When LaCuGe (space group P63/mmc) is calculated with r²SCAN, the bulk modulus is 83 GPa.
We ran r²SCAN on Ir1 Ni1 V6 (space group No. 200) and found that its bulk modulus is 235 GPa.
We ran r²SCAN on As1 P2 Y4 (space group No. 63) and found that its bulk modulus is 80 GPa.
We ran r²SCAN on Pd2Sn3 (space group P63/mmc) and found that its bulk modulus is 100 GPa.
We ran r²SCAN on Cu5Si (space group Cm) and found that its bulk modulus is 162 GPa.
We ran r²SCAN on scandium monotelluride (space group No. 194) and found that its bulk modulus is 68 GPa.
We ran r2SCAN+rVV10 on Ag1 Al1 Ge1 Se4 (space group No. 82) and found that its bulk modulus is 40 GPa.
We ran r²SCAN on Al6 Au2 Ba2 Ge3 (space group No. 107) and found that its bulk modulus is 60 GPa.